Relaxed structures from a DFT study of an In dangling bond (backed by two As and one O) near the interface of Al2O3 on In-terminated InAs(001)

They can include metastable forms and reference structures, such as a clean host or a free molecule. Learned potentials proposed many of the starting structures, and made any amorphous part.

A reaction's end (Al62As40H3In48O105, net moment 1 μB), relaxed in r2SCAN:
258
Lattice="12.2171 0 0 0 12.2171 0 -0.1269 -0.2775 28.9809" pbc="T T T"
In 2.695 0.156 0.33
In 6.162 2.94 0.49
In 6.295 8.706 0.465
In 11.982 8.986 0.488
In 9.045 6.259 0.744
In 9.343 11.617 0.721
As 1.43 4.137 1.446
As 4.366 7.348 1.592
As 10.816 1.265 1.789
As 4.48 1.449 1.837
As 1.458 10.566 1.782
As 7.291 4.807 2.011
As 7.407 10.512 2.007
As 10.735 7.479 2.218
H 8.266 4.251 3.05
In 2.975 8.957 3.225
In 2.927 2.995 3.322
In 0.154 5.731 3.256
In 5.908 12.088 3.447
In 9.048 9.039 3.523
In 0.055 12.039 3.456
In 9.428 2.527 3.596
In 5.756 6.216 3.55
As 1.506 7.417 4.829
As 7.516 1.349 4.938
As 1.523 1.415 4.93
As 10.719 4.396 4.892
As 4.439 10.463 4.886
As 4.41 4.459 4.958
As 7.503 7.532 5.01
As 10.641 10.573 4.955
In 6.004 2.945 6.447
In 9.082 5.915 6.396
In 12.162 8.934 6.385
In 2.987 12.041 6.439
In 12.182 2.876 6.49
In 2.95 5.996 6.523
In 6.012 9.07 6.518
In 9.078 12.052 6.499
As 10.601 7.438 7.928
As 1.435 10.512 7.919
As 4.517 1.357 7.955
As 10.604 1.386 7.987
As 1.434 4.429 8.016
As 7.559 4.434 7.957
As 4.535 7.49 8.017
As 7.543 10.571 8.042
In 2.978 2.874 9.49
In 9.069 2.917 9.506
In 6.045 5.933 9.544
In 12.061 5.901 9.523
In 9.08 8.965 9.483
In 3.017 9.075 9.47
In 12.128 12.029 9.462
In 6.031 12.118 9.572
As 1.487 7.46 10.86
As 1.413 1.361 10.997
As 4.519 4.353 11.029
As 10.611 10.513 10.977
As 7.555 1.453 11.079
As 10.559 4.378 11.111
As 7.577 7.457 11.053
As 4.478 10.6 11.063
In 2.935 5.931 12.422
In 0.029 8.985 12.382
In 6.006 8.996 12.529
In 9.104 12.075 12.495
In 2.958 -0.048 12.591
In 12.097 2.798 12.597
In 6.012 2.908 12.691
In 9.095 5.975 12.653
As 4.362 7.487 13.93
As 10.834 7.483 13.928
As 7.484 10.644 13.949
As 1.412 4.426 14.003
As 1.405 10.561 13.987
As 10.652 1.209 14.199
As 4.451 1.385 14.246
As 7.461 4.535 14.233
In 9.219 9.157 15.163
In 8.783 2.586 15.377
In 3.171 3.288 15.541
In 2.917 9.126 15.542
In -0.013 5.938 15.584
In 5.715 6.004 15.658
H 8.274 7.707 15.678
In 12.006 11.668 15.734
In 5.887 11.872 15.731
O 7.215 1.319 15.991
O 4.723 10.086 16.116
O 11.011 9.887 16.261
O 3.993 5.011 16.52
O 10.931 5.14 16.891
O 6.386 7.572 16.895
O 1.396 6.737 16.992
O 1.179 0.083 17.217
O 3.778 7.704 17.174
Al 5.161 8.776 17.223
O 2.354 2.627 17.347
O 8.309 9.829 17.255
O 8.924 2.675 17.426
O 1.746 9.64 17.492
Al 3.03 6.105 17.597
O 9.743 7.74 17.643
Al 7.953 8.085 17.571
Al 7.264 1.372 17.761
O 11.443 1.794 17.786
Al 9.798 5.975 17.837
O 6.014 0.091 17.927
Al 0.907 1.685 17.935
O 8.154 5.356 17.856
Al 10.739 9.205 17.858
Al 1.328 8.089 18.144
Al 1.862 11.166 18.384
O 8.654 0.474 18.453
Al 8.672 10.967 18.53
Al 8.206 3.788 18.58
O 5.695 9.651 18.606
Al 9.975 1.763 18.718
O 6.704 2.811 18.694
O 10.439 10.687 18.786
O 11.992 8.468 18.924
O 3.43 11.518 18.906
Al 2.898 3.154 18.964
O 2.578 4.893 18.957
Al 5.104 11.268 18.996
O 2.399 7.369 19.34
O 7.528 7.751 19.283
O 5.487 5.17 19.378
O 1.565 2.137 19.606
O 9.986 5.904 19.588
O 9.204 3.056 19.867
Al 6.384 6.525 19.864
O 0.787 11.568 19.862
Al 5.746 3.568 19.978
O 8.054 10.23 19.957
O 4.203 2.655 20.055
Al 11.197 11.534 20.142
Al 6.574 9.178 20.183
O 10.628 0.959 20.303
Al 1.93 5.737 20.431
O 0.202 6.194 20.385
O 5.273 7.838 20.365
Al 3.566 7.933 20.549
O 11.533 3.398 20.555
Al 11.116 5.042 20.594
Al 11.635 7.852 20.578
O 5.565 10.837 20.753
Al 9.082 6.596 20.988
O 9.9 8.149 21.035
Al 0.848 2.825 21.061
O 7.45 6.06 21.231
O 3.011 9.468 21.198
Al 1.537 0.01 21.395
Al 10.09 2.399 21.383
Al 8.927 9.747 21.441
O 6.598 3.6 21.505
O 3.105 6.528 21.512
O 10.604 10.56 21.506
O 3.294 0.144 21.599
O 1.723 4.265 21.559
O 5.917 1.156 21.726
Al 4.23 1.711 21.653
O 0.327 8.343 21.939
O 7.376 8.783 21.911
Al 4.102 10.723 21.886
O 10.096 5.439 21.99
O 0.818 1.445 22.14
O 8.777 1.629 22.308
Al 6.611 11.821 22.279
O 0.847 10.991 22.421
O 8.267 11.145 22.381
Al 1.694 9.407 22.468
Al 7.129 2.324 22.683
Al 7.004 5.077 22.655
O 3.649 2.79 22.875
O 10.988 3.04 23.024
O 5.252 5.145 23.043
Al 4.044 6.424 22.974
Al 11.435 10.812 23.067
O 4.871 7.903 23.201
O 5.353 10.973 23.165
Al 6.589 8.102 23.342
Al 1.657 4.573 23.363
O 0.288 5.645 23.424
Al 8.986 0.198 23.463
O 10.864 0.247 23.515
O 8.09 3.924 23.459
Al 10.776 4.979 23.622
O 2.986 10.432 23.562
Al 12.077 1.739 23.704
O 1.865 8.24 23.741
O 7.192 0.567 23.809
Al 0.132 7.502 23.792
Al 4.663 3.708 23.932
O 7.316 6.54 23.891
O 2.94 5.59 24.101
O 6.055 2.679 24.203
O 10.616 6.789 24.227
O 11.539 9.444 24.155
O 1.12 3.191 24.309
Al 4.225 11.312 24.424
O 6.597 9.021 24.921
O 8.956 11.31 24.968
O 4.411 0.663 25.089
Al 8.39 3.608 25.135
Al 2.59 9.183 25.066
O 0.551 1.026 25.327
Al 6.415 1.24 25.295
O 10.04 4.311 25.305
Al 7.48 10.442 25.471
O 4.446 4.367 25.606
Al 7.246 6.309 25.673
O 0.558 7.691 25.673
O 4.213 10.141 25.737
O 8.145 1.972 25.808
Al 3.649 6.006 25.786
O 3.487 7.818 25.795
Al 1.317 2.588 25.947
Al 10.382 6.858 25.934
Al 11.968 9.324 25.881
Al 5.152 8.44 26.029
O 1.411 10.259 25.961
O 7.234 4.566 26.13
O 5.615 6.727 26.223
O 6.426 11.685 26.184
O 8.677 6.998 26.431
Al 0.633 11.84 26.416
O 11.344 10.951 26.513
Al 9.637 11.084 26.598
Al 4.067 1.313 26.682
Al 5.678 3.905 26.748
O 5.647 2.111 26.829
O 10.658 8.422 26.764
O 2.726 2.292 26.862
O 11.469 5.813 26.907
O 8.358 9.851 26.874
Al 10.863 4.116 26.952
O 0.328 3.45 27.105
O 2.411 5.709 27.053
Al 0.841 6.64 27.077
Al 5.116 10.899 27.087
O 10.378 2.389 27.411
Al 8.786 1.688 27.452
O 5.53 9.289 27.639
Al 9.067 8.472 27.654
O 4.068 -0.125 27.782
O 9.102 0.01 27.792
O 0.958 0.331 28.021
O 9.645 4.595 28.337
O 5.071 4.264 28.383
H 9.056 3.829 28.535
O 0.967 7.544 28.531
In 12.081 2.08 28.7
O 7.882 2.436 28.707
O 7.993 7.634 28.841
In 3.155 5.113 28.946
O 10.024 9.594 28.896

A reaction's end (Al62As40H3In48O105, net moment 1 μB), relaxed in r2SCAN:
258
Lattice="12.2171 0 0 0 12.2171 0 -0.1269 -0.2775 28.9809" pbc="T T T"
In 3.313 5.401 0.044
In 2.688 0.281 0.31
O 10.875 5.72 0.329
H 11.641 6.367 0.387
In 6.363 8.703 0.495
In 6.189 2.987 0.557
In 9.255 11.839 0.615
In 11.935 9.093 0.665
In 9.07 6.524 1.283
As 1.403 4.199 1.481
As 4.465 7.322 1.632
As 1.545 10.617 1.777
As 10.735 1.36 1.879
As 4.438 1.539 1.868
As 7.4 10.63 1.966
As 7.603 4.58 2.088
As 10.8 7.817 2.657
In 3.057 8.981 3.248
In 5.916 -0.022 3.442
In 9.189 2.932 3.403
In 2.896 3.045 3.36
In 0.169 5.819 3.365
In 0.044 12.101 3.429
In 5.926 6.044 3.481
In 8.948 9.336 3.701
As 7.564 1.45 4.897
As 1.503 1.453 4.944
As 10.713 4.448 4.913
As 1.571 7.498 4.884
As 4.474 10.538 4.886
As 4.43 4.489 4.967
As 7.484 7.572 4.987
As 10.665 10.748 5.067
In 6.024 2.958 6.432
In 9.11 6.001 6.379
In 12.169 9.005 6.394
In 2.995 12.092 6.438
In 9.07 0.008 6.54
In 12.161 2.925 6.486
In 3.009 6.052 6.543
In 6.001 9.099 6.514
As 7.568 4.497 7.927
As 10.617 7.501 7.938
As 1.447 10.571 7.932
As 4.525 1.398 7.961
As 1.453 4.473 7.996
As 7.554 10.624 8.01
As 10.612 1.487 8.051
As 4.553 7.547 8.059
In 2.979 2.917 9.478
In 9.05 3.01 9.523
In 12.08 5.941 9.508
In 6.073 5.967 9.541
In 9.079 9.025 9.468
In 3.011 9.123 9.483
In 12.132 12.082 9.464
In 6.034 -0.078 9.558
As 1.487 7.5 10.87
As 1.42 1.402 10.998
As 4.531 4.386 11.015
As 10.611 10.561 10.97
As 7.552 1.488 11.064
As 10.572 4.437 11.12
As 7.595 7.498 11.051
As 4.482 10.636 11.072
In 2.953 5.963 12.405
In 0.018 9.029 12.374
In 9.103 -0.1 12.482
In 6.01 9.021 12.519
In 2.95 -0.022 12.585
In 12.09 2.826 12.587
In 6.001 2.922 12.673
In 9.101 6.015 12.658
As 4.382 7.502 13.932
As 10.833 7.529 13.928
As 7.484 10.675 13.937
As 1.443 4.432 13.974
As 1.392 10.596 13.99
As 10.644 1.237 14.196
As 4.453 1.391 14.241
As 7.457 4.541 14.213
In 9.19 9.167 15.16
In 8.759 2.592 15.373
In 3.171 3.279 15.536
In -0.002 5.936 15.517
In 2.914 9.138 15.511
H 8.193 7.727 15.637
In 5.719 5.985 15.653
In 11.979 11.691 15.743
In 5.874 11.864 15.719
O 7.188 1.32 16.012
O 4.714 10.078 16.139
O 10.981 9.91 16.268
O 3.998 4.995 16.523
O 10.832 5.096 16.686
O 1.365 6.672 17.004
O 6.355 7.522 16.957
O 1.202 0.051 17.215
O 3.743 7.685 17.156
Al 5.132 8.745 17.226
O 2.358 2.601 17.342
O 8.263 9.808 17.256
O 8.935 2.662 17.419
O 1.728 9.601 17.47
Al 3.016 6.075 17.59
O 9.721 7.719 17.569
Al 7.931 8.069 17.569
Al 9.751 5.935 17.684
Al 7.231 1.336 17.775
O 11.441 1.7 17.758
O 8.103 5.317 17.794
Al 10.733 9.175 17.843
O 5.985 0.06 17.949
Al 0.914 1.65 17.925
Al 1.322 8.047 18.125
O 8.636 0.446 18.441
Al 1.847 11.114 18.374
Al 8.647 10.938 18.525
Al 8.189 3.764 18.558
O 5.695 9.604 18.614
Al 9.966 1.731 18.685
O 6.695 2.777 18.718
O 10.405 10.638 18.797
O 11.986 8.438 18.907
O 3.406 11.438 18.946
Al 2.9 3.109 18.968
O 2.588 4.849 18.959
Al 5.085 11.213 19.001
O 2.402 7.333 19.32
O 7.575 7.686 19.312
O 5.476 5.113 19.413
O 9.993 5.87 19.422
O 1.568 2.088 19.594
O 9.164 3.013 19.856
Al 6.357 6.487 19.855
O 0.767 11.49 19.861
Al 5.758 3.526 20.026
O 8.022 10.204 19.955
O 4.202 2.615 20.085
Al 11.178 11.488 20.137
Al 6.558 9.14 20.199
O 10.596 0.913 20.287
O 11.533 3.378 20.348
O 0.208 6.161 20.319
O 5.258 7.799 20.344
Al 1.917 5.676 20.419
Al 11.105 5.016 20.458
Al 3.548 7.884 20.542
Al 11.629 7.802 20.557
Al 9.035 6.614 20.767
O 5.539 10.759 20.774
O 9.886 8.145 20.938
Al 0.77 2.771 21.026
O 7.442 6.055 21.207
O 2.976 9.393 21.242
Al 10.072 2.366 21.322
Al 1.544 -0.098 21.379
Al 8.922 9.716 21.423
O 3.073 6.485 21.505
O 10.605 10.514 21.515
O 3.296 0.053 21.624
O 5.915 1.056 21.642
Al 4.214 1.619 21.637
O 6.653 3.563 21.555
O 1.678 4.198 21.562
O 10.103 5.513 21.805
O 7.345 8.788 21.935
Al 4.084 10.624 21.934
O 0.303 8.246 21.957
O 0.843 1.355 22.07
Al 6.589 11.708 22.236
O 8.274 11.151 22.34
O 8.765 1.671 22.354
O 0.851 10.906 22.448
Al 1.66 9.309 22.508
Al 7.059 2.155 22.57
Al 7.053 5.143 22.672
O 11.052 2.924 22.794
O 3.843 2.669 22.947
O 5.255 5.157 22.983
Al 4.006 6.396 22.97
Al 11.426 10.745 23.082
O 4.809 7.906 23.162
O 5.363 10.899 23.181
Al 1.474 4.549 23.337
Al 8.971 0.183 23.444
O 8.441 4.351 23.439
O 0.106 5.592 23.408
Al 6.524 8.142 23.383
O 10.848 0.192 23.497
Al 10.405 4.973 23.509
Al 12.086 1.648 23.594
O 3.015 10.369 23.614
O 7.141 0.558 23.77
Al 0.019 7.417 23.762
O 1.796 8.194 23.837
Al 4.797 3.72 23.91
O 2.813 5.543 24.042
O 7.21 6.602 23.966
O 11.512 9.34 24.149
O 6.378 2.858 24.169
O 1.06 3.097 24.243
O 10.437 6.742 24.22
Al 4.271 11.285 24.459
O 8.933 11.316 24.946
Al 8.282 3.571 25.015
O 6.579 9.055 24.974
O 4.513 0.668 25.052
O 10.066 4.015 25.143
Al 2.687 9.141 25.061
O 0.696 0.818 25.164
Al 6.495 1.246 25.321
O 4.508 4.517 25.542
Al 7.499 10.439 25.543
Al 3.373 5.921 25.725
O 0.38 7.486 25.695
O 8.178 1.965 25.847
Al 1.354 2.373 25.817
Al 7.322 6.366 25.755
O 3.584 7.718 25.779
O 4.222 10.131 25.801
Al 10.412 6.897 25.939
Al 11.988 9.246 25.874
O 1.446 10.086 26.018
O 7.288 4.589 26.133
Al 5.223 8.406 26.185
O 6.463 11.71 26.225
O 11.397 10.897 26.378
Al 0.705 11.736 26.386
O 8.752 7.024 26.516
Al 9.719 11.167 26.542
Al 4.128 1.378 26.626
Al 10.916 3.878 26.628
O 5.87 6.841 26.569
O 5.666 2.24 26.693
O 2.793 2.378 26.705
Al 5.688 4.04 26.753
O 0.175 3.021 26.925
O 11.333 5.593 26.862
O 10.716 8.408 26.862
O 8.447 9.939 26.939
O 2.265 5.662 27.082
Al 5.131 10.957 27.132
Al 0.686 6.516 27.15
Al 8.732 1.801 27.559
O 9.547 0.234 27.679
O 5.549 9.372 27.729
O 4.083 -0.027 27.751
O 9.986 3.011 27.83
Al 9.146 8.541 27.756
O 0.977 0.343 27.939
H 10.708 5.393 28.325
O 5.049 4.255 28.382
O 0.506 7.203 28.721
O 7.573 1.58 28.817
In 11.969 2.081 28.8
O 10.053 9.729 28.945
O 8.124 7.679 28.971

A reaction's end (Al62As40H3In48O105, net moment 1 μB), relaxed in r2SCAN:
258
Lattice="12.2171 0 0 0 12.2171 0 -0.1269 -0.2775 28.9809" pbc="T T T"
In 0.485 2.267 0.037
In 3.341 5.542 0.05
H 11.44 5.712 0.078
In 2.707 0.205 0.365
In 6.415 8.738 0.45
In 12.011 9.073 0.539
In 6.08 2.901 0.569
In 9.337 11.801 0.605
In 9.105 6.26 0.915
As 1.53 4.335 1.586
As 4.543 7.369 1.646
As 10.803 1.401 1.785
As 1.533 10.573 1.822
As 4.452 1.436 1.954
As 7.603 4.484 2.014
As 7.498 10.592 1.973
As 10.772 7.615 2.32
In 3.08 8.978 3.253
In 9.242 2.898 3.365
In 2.969 3.034 3.394
In 0.179 5.879 3.377
In 6.007 6.025 3.435
In 0.043 12.116 3.402
In 6.022 12.151 3.458
In 9.07 9.163 3.56
As 1.524 1.439 4.934
As 7.644 1.428 4.907
As 10.753 4.428 4.889
As 1.609 7.498 4.902
As 4.533 10.512 4.883
As 4.521 4.483 4.963
As 7.56 7.529 4.958
As 10.702 10.648 4.981
In 6.09 2.936 6.431
In 9.158 5.962 6.372
In -0.001 9.004 6.4
In 3.034 12.075 6.407
In -0.028 2.903 6.474
In 3.053 6.016 6.527
In 6.062 9.055 6.481
In 9.134 12.133 6.488
As 4.565 1.379 7.941
As 7.619 4.473 7.935
As 10.658 7.481 7.927
As 1.496 10.565 7.928
As 10.643 1.431 8.014
As 1.487 4.447 7.983
As 4.598 7.52 8.036
As 7.594 10.588 7.993
In 3.017 2.894 9.465
In 9.095 2.958 9.505
In 6.109 5.947 9.532
In 12.119 5.92 9.497
In 9.117 9 9.462
In 3.059 9.101 9.464
In 6.073 12.115 9.537
In 12.17 12.065 9.459
As 1.528 7.481 10.851
As 1.453 1.389 10.994
As 4.563 4.368 11.006
As 7.623 7.483 11.045
As 10.646 10.543 10.965
As 7.582 1.463 11.057
As 10.605 4.406 11.101
As 4.518 10.621 11.059
In 2.983 5.945 12.399
In 0.05 8.998 12.359
In 6.04 9.01 12.52
In 9.131 12.095 12.482
In 2.984 -0.036 12.579
In 12.123 2.812 12.588
In 9.128 5.988 12.642
In 6.032 2.907 12.668
As 4.402 7.494 13.921
As 10.852 7.509 13.911
As 7.503 10.671 13.94
As 1.455 4.436 13.975
As 1.426 10.567 13.973
As 10.669 1.225 14.197
As 4.465 1.399 14.238
As 7.48 4.531 14.211
In 9.192 9.134 15.15
In 8.782 2.584 15.381
In 3.183 3.294 15.542
In 0.001 5.936 15.528
In 2.93 9.122 15.525
H 8.22 7.689 15.604
In 5.733 5.988 15.655
In 12.004 11.648 15.713
In 5.883 11.874 15.716
O 7.202 1.322 16.002
O 4.734 10.083 16.113
O 10.985 9.888 16.25
O 4.004 5.013 16.533
O 10.891 5.101 16.761
O 6.383 7.543 16.923
O 1.381 6.716 16.972
O 3.769 7.705 17.139
O 1.157 0.067 17.219
Al 5.161 8.761 17.211
O 2.36 2.607 17.339
O 8.304 9.782 17.268
O 8.909 2.658 17.431
O 1.726 9.627 17.477
Al 3.017 6.109 17.598
O 9.723 7.703 17.587
Al 7.94 8.045 17.605
Al 9.781 5.929 17.739
Al 7.246 1.355 17.771
O 11.434 1.79 17.809
O 8.13 5.324 17.787
Al 10.699 9.188 17.835
O 5.998 0.071 17.932
Al 0.901 1.675 17.924
Al 1.3 8.072 18.115
Al 1.834 11.144 18.383
O 8.636 0.452 18.452
Al 8.644 10.945 18.526
Al 8.181 3.779 18.569
O 5.695 9.626 18.602
Al 9.955 1.75 18.721
O 6.693 2.784 18.731
O 10.408 10.662 18.787
O 11.962 8.444 18.888
O 3.406 11.489 18.904
Al 2.907 3.132 18.958
O 2.576 4.867 18.952
Al 5.081 11.237 18.986
O 2.396 7.343 19.289
O 7.543 7.682 19.329
O 5.5 5.122 19.432
O 9.976 5.868 19.489
O 1.568 2.116 19.594
O 9.171 3.044 19.865
Al 6.343 6.5 19.927
O 8.014 10.2 19.945
O 0.752 11.538 19.869
Al 5.768 3.534 20.05
O 4.197 2.644 20.081
Al 11.158 11.512 20.142
Al 6.541 9.154 20.196
O 10.576 0.935 20.317
O 0.189 6.161 20.322
O 5.235 7.825 20.34
Al 1.903 5.686 20.422
O 11.507 3.376 20.518
Al 11.089 5.024 20.543
Al 11.6 7.81 20.534
Al 3.526 7.91 20.526
O 5.521 10.789 20.758
Al 9.03 6.597 20.856
Al 0.81 2.79 21.03
O 9.865 8.141 20.958
O 2.951 9.436 21.181
O 7.424 6.075 21.284
Al 1.494 -0.04 21.408
Al 10.045 2.397 21.375
Al 8.899 9.724 21.425
O 3.066 6.504 21.48
O 10.575 10.525 21.503
O 3.249 0.091 21.607
O 5.868 1.092 21.637
Al 4.172 1.652 21.634
O 6.667 3.586 21.577
O 1.688 4.216 21.57
O 10.059 5.478 21.881
O 0.288 8.285 21.904
O 7.331 8.795 21.935
Al 4.05 10.658 21.91
O 0.781 1.415 22.119
Al 6.552 11.737 22.221
O 8.719 1.673 22.342
O 8.236 11.166 22.318
O 0.816 10.942 22.445
Al 1.637 9.343 22.452
Al 7.02 2.17 22.601
Al 7.05 5.124 22.746
O 3.721 2.716 22.912
O 10.909 2.992 22.977
O 5.235 5.173 22.99
Al 3.985 6.423 22.955
O 4.807 7.921 23.128
Al 11.391 10.763 23.069
O 5.319 10.938 23.163
Al 8.927 0.191 23.431
Al 1.476 4.545 23.361
O 0.125 5.607 23.361
Al 6.515 8.134 23.381
O 10.802 0.209 23.479
O 8.416 4.303 23.573
Al 10.437 4.914 23.591
O 2.986 10.375 23.565
O 7.092 0.559 23.748
Al 12.007 1.699 23.661
Al 0.045 7.42 23.734
O 1.85 8.166 23.71
Al 4.7 3.742 23.89
O 2.823 5.535 24.034
O 7.195 6.599 24.005
O 6.206 2.812 24.137
O 11.505 9.341 24.102
O 10.479 6.731 24.226
O 0.976 3.166 24.343
Al 4.215 11.283 24.444
O 8.898 11.311 24.921
Al 2.646 9.109 25.004
O 6.545 9.066 24.954
O 4.404 0.67 25.056
O 0.543 0.901 25.222
Al 8.347 3.611 25.187
Al 6.354 1.269 25.252
O 10.027 4.155 25.469
O 4.476 4.509 25.548
Al 7.46 10.449 25.522
O 0.547 7.597 25.623
Al 3.394 5.929 25.709
O 3.588 7.722 25.73
O 8.055 1.938 25.798
Al 7.296 6.354 25.795
Al 11.995 9.243 25.821
O 4.193 10.134 25.784
Al 10.43 6.809 25.941
O 1.436 10.132 25.901
Al 1.127 2.461 25.95
O 7.212 4.58 26.191
Al 5.201 8.439 26.173
O 6.423 11.727 26.192
O 11.376 10.87 26.347
Al 0.675 11.729 26.332
O 8.774 6.939 26.537
Al 9.7 11.109 26.502
Al 3.987 1.393 26.629
O 5.862 6.887 26.605
O 5.555 2.222 26.692
O 2.623 2.371 26.768
Al 5.62 4.007 26.771
O 11.56 5.693 26.781
O 10.742 8.36 26.802
O 8.432 9.876 26.88
Al 10.788 4.117 27.112
O 2.333 5.667 27.085
Al 0.805 6.633 27.085
Al 5.091 10.988 27.112
O -0.067 2.967 27.176
Al 8.436 1.576 27.488
O 9.443 0.164 27.633
Al 9.173 8.504 27.704
O 5.529 9.412 27.721
O 4.045 -0.011 27.76
O 9.44 3.014 27.839
O 1.036 0.181 27.907
O 4.999 4.228 28.409
O 0.854 7.445 28.588
O 7.373 1.374 28.816
H 9.435 3.182 28.789
O 10.558 4.851 28.9
O 8.146 7.661 28.932
O 10.097 9.713 28.869
